amorphous In-Ga-Zn-O (In:Ga:Zn = 4:2:3), In atom (bonded to 6 O; 3.52 Å from the defect) at interstitial H (charge -1; as a hydroxyl; nearest metals Zn at 2.4 Å, Ga at 2.5 Å, Zn at 3.0 Å, In at 3.2 Å and Ga at 3.3 Å)
functional: LAK on r²SCAN geometries
remark: such values missed their lab check, which had only other elements; a learned potential made the glass; it may ionize in a larger cell; metals trap two of the electrons, and in HSE06 such forms are almost never as stable as charge +1; includes a lasting rearrangement of the glass
¹¹⁵In quadrupolar coupling constant C_Q: -340 MHz

amorphous In-Ga-Zn-O (In:Ga:Zn = 2:1:1), In atom (bonded to 5 O; 3.72 Å from the defect) at an O vacancy holding one H (charge -1; as H on metal; the missing O was bonded to 2 Ga and 1 Zn; nearest metals Ga at 1.7 Å, Ga at 1.9 Å, Zn at 2.4 Å, Ga at 2.6 Å and Ga at 3.7 Å)
functional: LAK on r²SCAN geometries
remark: such values missed their lab check, which had only other elements; a learned potential made the glass; the structure isn't a minimum in HSE06; metals trap two of the electrons, and in HSE06 such forms are almost never as stable as charge +1; the sign means little, as η is near 1
¹¹⁵In quadrupolar coupling constant C_Q: 185 MHz

amorphous In-Ga-Zn-O (In:Ga:Zn = 2:1:3), In atom (with a share of the trapped electrons; neighbours O at 2.05, 2.27, 2.29 and 2.58 Å; nearest metal Zn at 2.59 Å; 4.78 Å from the defect) at an O vacancy holding one H (charge -1; as H on metal; the missing O was bonded to 2 In and 2 Zn; nearest metals Zn at 1.9 Å, In at 1.9 Å, Zn at 2.3 Å, In at 2.6 Å and Zn at 3.7 Å)
functional: HSE06 on r²SCAN geometries
remark: such values missed their lab check, which had only other elements; a learned potential made the glass; it may ionize in a larger cell; metals trap two of the electrons, and in HSE06 such forms are almost never as stable as charge +1
¹¹⁵In quadrupolar coupling constant C_Q: -523 MHz
asymmetry η_Q of the quadrupole coupling tensor: 0.44

InGaZnO4 (amorphous), In atom (bonded to 5 O; to 6 O without the defect; 2.32 Å from the defect) at an O vacancy (charge +2; the missing O was bonded to 2 In and 2 Ga; nearest metals Ga at 2.2 Å, In at 2.3 Å, Ga at 2.3 Å, In at 2.7 Å and Zn at 3.0 Å)
functional: HSE06 on r²SCAN geometries
remark: such values missed their lab check, which had only other elements; a learned potential made the glass; includes a lasting rearrangement of the glass
¹¹⁵In quadrupolar coupling constant C_Q: -434 MHz

amorphous In-Zn oxide (In:Zn = 2:1), In atom (bonded to 5 O; 3.94 Å from the defect) at an O vacancy holding one H (charge -1; as H on metal; the missing O was bonded to 3 In and 1 Zn; nearest metals Zn at 1.8 Å, In at 1.8 Å, In at 2.2 Å, Zn at 2.9 Å and In at 3.2 Å)
functional: LAK on r²SCAN geometries
remark: such values missed their lab check, which had only other elements; a learned potential made the glass; it may ionize in a larger cell; metals trap two of the electrons, and in HSE06 such forms are almost never as stable as charge +1
¹¹⁵In quadrupolar coupling constant C_Q: 321 MHz

a-InZnO (In:Zn = 1:2), In atom (bonded to 6 O; 3.35 Å from the defect) at interstitial H (charge +1; as a hydroxyl; nearest metals Zn at 2.5 Å, Zn at 2.6 Å, In at 2.6 Å, In at 2.6 Å and Zn at 2.8 Å)
functional: HSE06 on r²SCAN geometries
remark: such values missed their lab check, which had only other elements; a learned potential made the glass
¹¹⁵In quadrupolar coupling constant C_Q: 303 MHz

a-InGaO (In:Ga = 1:1), In atom (bonded to 6 O; 2.70 Å from the defect) at interstitial H (charge +1; as a hydroxyl; nearest metals Ga at 2.4 Å, In at 2.7 Å, Ga at 3.0 Å, Ga at 3.0 Å and In at 3.1 Å)
functional: LAK on r²SCAN geometries
remark: such values missed their lab check, which had only other elements; a learned potential made the glass
¹¹⁵In quadrupolar coupling constant C_Q: -207 MHz

a-InZnO (In:Zn = 1:1), In atom (bonded to 6 O; 3.94 Å from the defect) at an O vacancy (charge 0; the missing O was bonded to 3 In and 1 Zn; nearest metals Zn at 1.9 Å, In at 2.1 Å, In at 2.2 Å, In at 2.7 Å and Zn at 3.3 Å)
functional: r2SCAN
remark: such values missed their lab check, which had only other elements; a learned potential made the glass; the structure isn't a minimum in HSE06; it may ionize in a larger cell
¹¹⁵In quadrupolar coupling constant C_Q: -174 MHz
asymmetry η_Q of the quadrupole coupling tensor: 0.23